HSE06 on r2SCAN+rVV10 geometries predicts that a free-standing HfO2 slab (parent phase: monoclinic P21/c, orientation: (001), cation layers: 6) (H2O coverage of 4 per 26 Å² on each side) (remark: not checked against measurements; some molecules are loosely bound and turn easily; sensitive to the arrangement of H; the k-mesh can miss a band edge) has a mean IE of the two faces of 7.54 eV, a χ (mean of both faces) of 1.76 eV and a computed band gap (counting any surface states) of 5.78 eV.
r2SCAN+rVV10 gives a vacuum-separated Hf0.5Zr0.5O2 (100) slab containing 3 cation planes and constructed from the non-centrosymmetric orthorhombic structure (space group Pca2_1) (bulk polarization along c, layer-by-layer Hf/Zr ordering, no adsorbates, face labels follow the as-cut polarization) (remark: not checked against measurements; the film left that phase as it relaxed, and what it became depends on the search; the k-mesh can miss a band edge) an ionization energy at the positive polar face of 7.56 eV, an IP (P⁻ surface) of 7.57 eV, an electron affinity of the positive polar surface of 3.43 eV, an EA (negative polar face) of 3.44 eV and a computed band gap (counting any surface states) of 4.13 eV.
HSE06 on r2SCAN+rVV10 geometries predicts that a vacuum-separated ZrO2 (110) slab containing 8 cation planes and constructed from the non-centrosymmetric orthorhombic structure (space group Pca2_1) (polarization along c, NH substituted for O on both surfaces, 1 per surface per 37 Å² cell) (remark: this method missed its lab check; sensitive to the arrangement of H; the k-mesh can miss a band edge) has a bulk-referenced ionization potential (average of the two surfaces) of 6.69 eV.
r2SCAN+rVV10 predicts that a free-standing brookite TiO2(100) slab with 8 cation layers (indexed with a = 9.2 Å, b = 5.4 Å, c = 5.1 Å, no adsorbates) (remark: the same calculation in HSE06 missed its lab check; the k-mesh can miss a band edge) has a bulk-referenced ionization potential (average of the two surfaces) of 7.99 eV.